{"compound": "monoclinic zirconium(IV) oxide", "system": "S replacing O, charge -1, spin 1/2, on the O site with 3 Zr at a mean 2.09 Å, about C1 symmetry, nucleus: Zr with 6 O at 2.15 to 2.29 Å and 1 S at 2.42 Å, with the most spin", "method": "HSE06", "remark": "hardly checked against measurements for such a metal; the orbital term is left out, and may be large; the isotropic part lacks core polarization", "b(⁹¹Zr) (axial hf coupling, A∥ = a + 2b) [MHz]": 9.69}
{"compound": "HfZrO4", "space_group": "Pc", "system": "Al on Hf's site next to Ta on Hf's site, polar orthorhombic phase, Hf and Zr in alternate (001) planes, charge -1, spin 1/2, about C1 symmetry, nucleus: Zr with 7 O at 2.02 to 2.31 Å, 3.43 Å from the atom with the most spin", "method": "DD-PBE0 on HSE06 geometries", "remark": "hardly checked against measurements for such a metal; the isotropic part lacks core polarization", "b(⁹¹Zr) (axial hf coupling, A∥ = a + 2b) [MHz]": -0.52}